{"formula": "LiInHfS4", "sg": "P4_122", "case": "(001) surface plane", "xc": "r2SCAN+rVV10", "surface energy γ [J m⁻²]": 0.64}
{"formula": "Mg4Au5Hg2", "sg": "I4/mmm", "case": "(001) surface plane", "xc": "r2SCAN meta-GGA", "surface energy γ [J m⁻²]": 0.47}